Computed values

Task: estimate the DFT-r2SCAN result for VRuRh2 (P4/mmm).
Answer: real part of the dielectric constant at a wavelength of 633 nm -4.6 and ε″(633 nm) 63

Q: What does DFT-r2SCAN give for the Ta-Ni-Pt-Zn compound TaNiPtZn (F-43m, No. 216)?
A: The real part of the dielectric constant at a wavelength of 633 nm is 12 and the ε″(633 nm) is 23.

Q: What does DFT-r2SCAN give for MgIr₃B (magnesium iridium boride) (P-62m, No. 189)?
A: The real part of the dielectric constant at a wavelength of 633 nm is 3.7 and the ε″(633 nm) is 24.

Task: estimate the DFT-r2SCAN result for Pd9Sb2Te (P4/mmm).
Answer: real part of the dielectric constant at a wavelength of 633 nm -6.0 and ε″(633 nm) 31